Crystal	Case	Method	Remark	Core-level Hf 4f7/2 binding-energy shift (relative to the substrate's own line) [eV]	Initial-state part of the Hf 4f7/2 shift (relative to the substrate's own line) [eV]	Final-state (screening) part of the Hf 4f7/2 shift (relative to the substrate's own line) [eV]
HfO2(-111) (monoclinic, hydroxylated, 2.3 terminal OH nm⁻² + 2.3 bridging OH nm⁻²)	surface Hf atom (bonded to 6 O, and to Cl of the adsorbate; 1.6 Å below the adsorbate-free surface's top heavy atom; one of 2 alike) beside the adsorbed product of the step O-H* + TaCl5 → O-TaCl4* + HCl, coverage 0.76 per nm²	r2SCAN ΔSCF on r2SCAN+rVV10 geometries	its lab check passed, but had no case like this; the product may have lower forms; less sure for a transition metal in a compound	0.23	0.18	0.05